[DFT (PBEsol)] Si3GeN4SeO [P1], P1 ordering, 42% unlike pairs: ΔE relative to the P1 ordered structure (46% unlike pairs) = 34.78 meV per atom